{"compound": "niobium impurity at the CSL Σ5 (210)[001] symmetric tilt boundary in fcc copper", "system": "solute swapped for a Cu atom 2.6 Å from the plane of the boundary, one per 0.86 nm² of boundary area", "method": "DFT (r2SCAN)", "remark": "this method missed its lab check", "E_seg relative to a substitutional site in bulk Cu (negative if bound) [eV]": -0.25}
{"compound": "P at the Cu(111)/Ta-terminated rock-salt TaN(111) coincidence interface", "system": "solute coverage 1 atom per 0.72 nm², 13:9 coincidence cell, 13.9° rotation, TaN strained -2.3% and -2.3%", "method": "RPBE", "remark": "not checked against measurements; an idealized interface, with no sites tried inside the TaN; the partner has distorted", "energy change on moving the solute from a substitutional site in bulk Cu to the most stable segregation site [eV]": -1.11}